Calculated properties

## rock-salt MgO, (Al_{Mg}–Ti_{Mg}) defect complex, charge 0, spin 3/2, about C2v symmetry, nucleus: O with 1 Al at 1.99 Å and 5 Mg at 2.09 to 2.22 Å, 4.63 Å from the atom with the most spin, mean of 2 alike
r2SCAN on HSE06 geometries results
remark: in a test radical the isotropic part was over 25% off the all-electron value
¹⁷O A_iso: -4.67 MHz
anisotropic ¹⁷O hyperfine coupling constant b (A∥ = a + 2b): -0.11 MHz

## monoclinic ZrO2 (P21/c), Al on Zr's site next to Ta on Zr's site, charge -1, spin 1/2, about C1 symmetry, nucleus: O with 1 Al at 2.08 Å, 2 Zr at 2.15 to 2.46 Å and 1 Ta at 2.23 Å, 2.23 Å from the atom with the most spin
hybrid DFT (HSE06) results
¹⁷O A_iso: 0.19 MHz
anisotropic ¹⁷O hyperfine coupling constant b (A∥ = a + 2b): -3.72 MHz
CQ(¹⁷O): 1.78 MHz
electric field gradient asymmetry parameter: 0.78
local spin population from Voronoi analysis: 0.032 electrons
net p-electron spin within the atom's projector augmented-wave sphere: 0.007 electrons

## m-HfO2, (Mg_{Hf}–S_{O}) defect complex, charge -1, spin 1/2, on the O site with 3 Hf at a mean 2.08 Å, about C1 symmetry, nucleus: O with 4 Hf at 2.14 to 2.23 Å, 2.9 Å from the atom with the most spin
hybrid DFT (HSE06) results
remark: this charge is never the stable one
¹⁷O A_iso: -9.95 MHz
anisotropic ¹⁷O hyperfine coupling constant b (A∥ = a + 2b): -4.70 MHz
CQ(¹⁷O): -0.61 MHz
electric field gradient asymmetry parameter: 0.37
local spin population from Voronoi analysis: 0.032 electrons
integrated s spin density inside the atomic PAW sphere: 0.001 electrons

## alpha-Al2O3 (R-3c, #167), (Y_{Al}–Zn_{Al}) defect complex, charge +2, spin 3/2, about C1 symmetry, nucleus: O with 2 Al at 1.89 to 1.90 Å, 1 Zn at 2.05 Å and 1 Y at 2.12 Å, 2.61 Å from the atom with the most spin
hybrid DFT (HSE06) results
remark: the ground state is unsure
¹⁷O A_iso: -18.3 MHz
anisotropic ¹⁷O hyperfine coupling constant b (A∥ = a + 2b): -11.0 MHz
local spin population from Voronoi analysis: 0.218 electrons
integrated s spin density inside the atomic PAW sphere: 0.008 electrons
net p-electron spin within the atom's projector augmented-wave sphere: 0.191 electrons

## quartz (O2Si) (P3221, #154), (Ge_{Si}–Na_{i}) defect complex, charge 0, spin 1/2, about C1 symmetry, nucleus: O with 2 Si at 1.61 Å, 3.63 Å from the atom with the most spin
hybrid DFT (HSE06) results
remark: this charge is never the stable one
¹⁷O A_iso: -7.13 MHz
anisotropic ¹⁷O hyperfine coupling constant b (A∥ = a + 2b): -0.93 MHz
CQ(¹⁷O): -5.47 MHz
electric field gradient asymmetry parameter: 0.19
local spin population from Voronoi analysis: 0.019 electrons
integrated s spin density inside the atomic PAW sphere: 0.001 electrons

## Ga1 In1 O4 Zn1 (P2/m, monoclinic), technetium-for-gallium substitution, Ga and Zn ordered in rows, charge +1, spin 3/2, about Cs symmetry, nucleus: O with 1 Tc at 1.89 Å and 2 Zn at 2.02 Å, 1.89 Å from the atom with the most spin
DD-PBE0 on HSE06 geometries results
¹⁷O A_iso: -2.69 MHz
anisotropic ¹⁷O hyperfine coupling constant b (A∥ = a + 2b): 5.84 MHz
CQ(¹⁷O): -5.36 MHz
local spin population from Voronoi analysis: 0.137 electrons

## zircon-type HfO4Si, point defect Fe_{Hf}, charge +1, spin 7/2, about C1 symmetry, nucleus: O with 1 Si at 1.61 Å and 1 Hf at 2.20 Å, 2.43 Å from the atom with the most spin
PBEsol on HSE06 geometries results
remark: not a gapped ground state in this method
¹⁷O A_iso: -9.10 MHz
anisotropic ¹⁷O hyperfine coupling constant b (A∥ = a + 2b): -6.73 MHz
CQ(¹⁷O): 4.08 MHz
local spin population from Voronoi analysis: 0.389 electrons

## rutile O2Ti (P42/mnm, #136), (Mg_{Ti}–H_{i}) defect complex, charge 0, spin 1/2, about C1 symmetry, nucleus: O with 3 Ti at 1.95 to 1.97 Å, 2.73 Å from the atom with the most spin
DD-PBE0 on HSE06 geometries results
remark: this charge is never the stable one
¹⁷O A_iso: -6.54 MHz
anisotropic ¹⁷O hyperfine coupling constant b (A∥ = a + 2b): -6.15 MHz
CQ(¹⁷O): 1.60 MHz
local spin population from Voronoi analysis: 0.035 electrons

## zircon (O4SiZr), (F_{O}–La_{Zr}) defect complex, charge +1, spin 1/2, about C1 symmetry, nucleus: O with 1 Si at 1.66 Å and 2 Zr at 2.21 to 2.30 Å, 2.26 Å from the atom with the most spin
hybrid DFT (HSE06) results
remark: the defect's images may have set the spin's place
¹⁷O A_iso: -54.3 MHz
anisotropic ¹⁷O hyperfine coupling constant b (A∥ = a + 2b): -58.0 MHz
local spin population from Voronoi analysis: 0.349 electrons
integrated s spin density inside the atomic PAW sphere: 0.009 electrons
net p-electron spin within the atom's projector augmented-wave sphere: 0.301 electrons

## β-Ga2O3 (C2/m), Au on Ga's site, charge +1, spin 1/2, on the Ga site with 6 O at a mean 2.00 Å, about C1 symmetry, nucleus: O with 2 Ga at 1.87 to 2.00 Å and 1 Au at 2.00 Å, 2.0 Å from the atom with the most spin
hybrid DFT (HSE06) results
¹⁷O A_iso: -12.6 MHz
anisotropic ¹⁷O hyperfine coupling constant b (A∥ = a + 2b): -6.12 MHz
local spin population from Voronoi analysis: 0.032 electrons
integrated s spin density inside the atomic PAW sphere: 0.002 electrons
net p-electron spin within the atom's projector augmented-wave sphere: 0.028 electrons

## tetragonal O3SrTi (I4/mcm, #140), point defect Ru_{Ti}, charge 0, spin 1, about C1 symmetry, nucleus: O with 1 Ru at 1.90 Å, 1 Ti at 2.07 Å and 3 Sr at 2.65 to 2.77 Å, 1.9 Å from the atom with the most spin
DD-PBE0 on HSE06 geometries results
remark: some of the distortion may be the host's own
¹⁷O A_iso: -5.32 MHz
anisotropic ¹⁷O hyperfine coupling constant b (A∥ = a + 2b): 8.33 MHz
CQ(¹⁷O): -3.40 MHz
local spin population from Voronoi analysis: 0.204 electrons

## hexagonal GeO2, point defect Hf_{Ge}, charge +1, spin 1/2, about C1 symmetry, nucleus: O with 2 Ge at 1.71 to 1.75 Å, 2.83 Å from the atom with the most spin
DD-PBE0 on HSE06 geometries results
¹⁷O A_iso: 1.29 MHz
anisotropic ¹⁷O hyperfine coupling constant b (A∥ = a + 2b): -5.04 MHz
CQ(¹⁷O): -8.07 MHz
local spin population from Voronoi analysis: 0.025 electrons

## ordered Hf0.5Zr0.5O2 (Pc, #7), (F_{O}–Mg_{Hf}) defect complex, polar orthorhombic phase, Hf and Zr in alternate (001) planes, charge 0, spin 1/2, on the O site with 1 Hf and 2 Zr at a mean 2.11 Å, about C1 symmetry, nucleus: O with 2 Hf at 2.02 to 2.21 Å and 1 Zr at 2.17 Å, 2.6 Å from the atom with the most spin
hybrid DFT (HSE06) results
remark: this charge is never the stable one
¹⁷O A_iso: -13.8 MHz
anisotropic ¹⁷O hyperfine coupling constant b (A∥ = a + 2b): -12.2 MHz
CQ(¹⁷O): 1.79 MHz
electric field gradient asymmetry parameter: 0.69
local spin population from Voronoi analysis: 0.069 electrons
integrated s spin density inside the atomic PAW sphere: 0.002 electrons

## rutile O2Sn (P42/mnm, #136), point defect Hg_{Sn}, charge -1, spin 1/2, about C2h symmetry, nucleus: O with 2 Sn at 2.03 Å and 1 Hg at 2.18 Å, 2.18 Å from the atom with the most spin, mean of 2 alike
DD-PBE0 on HSE06 geometries results
¹⁷O A_iso: -54.3 MHz
anisotropic ¹⁷O hyperfine coupling constant b (A∥ = a + 2b): -28.9 MHz
CQ(¹⁷O): 7.94 MHz
local spin population from Voronoi analysis: 0.173 electrons

## bixbyite O3Y2, (Ca_{Y}–F_{O}) defect complex, charge -1, spin 1/2, on the Y site with 6 O at a mean 2.28 Å, about C1 symmetry, nucleus: O with 4 Y at 2.21 to 2.30 Å, 4.55 Å from the atom with the most spin
DD-PBE0 on HSE06 geometries results
¹⁷O A_iso: -16.2 MHz
anisotropic ¹⁷O hyperfine coupling constant b (A∥ = a + 2b): -3.61 MHz
local spin population from Voronoi analysis: 0.068 electrons